Simulation summary

thermal ALD Rh on Rh(111), pulse sequence [RhCl(CO)2]2 → O2 → NH3, doses: 10 Pa for 2 s then 100 Pa for 10 s then 100 Pa for 10 s, with 5 s purges | a mean-field microkinetic model on rev-vdW-DF2 (worse than guessing on published processes) (remark: this model missed its lab check; depends on steps whose barriers are unknown; the model has no sink for the precursor's carbon, so any that stays limits growth; no growth of Rh, with solid RhO2 favoured; that may be false, as this functional puts deposition too far uphill) | net number of Rh atoms deposited per unit area per cycle at 100 °C: 0.00 atoms/nm²
thermally driven atomic layer deposition of RhSi on RhSi(011) (MnP prototype, b < a < c, Si termination) with the [RhCl(CO)2]2 half-cycle followed by the SiH4 half-cycle, doses: 10 Pa for 2 s then 100 Pa for 10 s, with 5 s purges | a mean-field microkinetic model on optB88-vdW//rev-vdW-DF2 (worse than guessing on published processes) (remark: this model missed its lab check; growth from the precursor alone may be false; the model has no sink for the precursor's carbon, so any that stays limits growth; some by-products' volatility is assumed; saturation is unsure, as dense layers rebuild the surface; self-limited growth; the amount may depend on the film's assumed reach) | net number of Rh atoms deposited per unit area per cycle at 300 °C: 27 atoms/nm² | net number of Si atoms deposited per unit area per cycle at 300 °C: 36 atoms/nm²